Simulation summary

rhombohedral BiAlO3 [R3c]; PBEsol; volume per atom: 11.0 Å^3/atom
Co2Si3P [Pn-3m]; r2SCAN; volume per atom: 12.4 Å^3/atom
Sc2TiN3 [P-3m1]; r2SCAN; shear modulus G: 187 GPa; Young's modulus E: 445 GPa
Ag2ZnSnS4 [Pm]; HSE06; calculated minimum direct energy gap: 1.43 eV; calculated electronic band gap Eg with SOC included: 0.96 eV
MoFe4Ge4 [I4/m]; r2SCAN; maximum on-site magnetic moment: 2.33 Bohr magnetons; volume magnetization μ0M: 0.00 T; unsigned degree of spin polarisation at EF: 0.00 %; min(E_non-FM) − EFM: -62 meV per magnetic atom
Sc2PdSn [Fm-3m]; PBEsol, with faces that a learned potential relaxed and DFT didn't; energy of formation of a 5 nm nanocrystal based on surface slabs optimised with an ML potential instead of DFT: -0.575 eV atom⁻¹
WMo2O6 [P42/mnm]; r2SCAN+U+rVV10; formation energy: -2.12 eV atom⁻¹
RaSnO3 [P63/mmc]; r2SCAN; calculated bandgap energy: 2.15 eV
TiPt5Si [P4/mmm]; r2SCAN; calculated bandgap energy: 0.00 eV
MgNiGa2(BO3)4 [P-1], (212) facet, on: cation; r2SCAN; ΔE_ads(H2O) at a metal/metalloid cation site: -1.78 eV; ΔE_ads(NH3) at a metal/metalloid cation site: -2.40 eV; cation-site adsorption energy of H2O relative to that of NH3: 0.62 eV
bixbyite lanthanum(III) oxide, (111) facet; band alignment (HSE06, as a correction to r2SCAN); conduction-band discontinuity ΔEC with respect to GaN (HSE06 hybrid functional): 2.20 eV; hole barrier height Φh from GaN (HSE06): -0.46 eV; HSE06 limiting barrier height from GaN at the most stable surface: -0.46 eV
GaTiF7 [P3121]; r2SCAN; shear modulus G: 26 GPa; Young's modulus E: 62 GPa
HfFeSn [F-43m]; r2SCAN; mass per unit volume: 9.77 g cm⁻³; formation energy ΔEcp relative to the most competing phases: 129 meV/atom; cohesive energy: 4.91 eV atom⁻¹; density of states at the Fermi energy: 0.38 per eV per atom
BaFe8CoSi4 [I4/mcm]; r2SCAN; formation energy: -0.17 eV atom⁻¹
HfNi4Ag [F-43m]; r2SCAN; mass per unit volume: 11.24 g cm⁻³; formation energy ΔEcp relative to the most competing phases: 18 meV/atom; cohesive energy: 4.96 eV atom⁻¹; density of states at the Fermi energy: 0.62 per eV per atom
ScNbN2 [P63/mmc], (10-10) surface; r2SCAN; E_vac − EF: 3.19 eV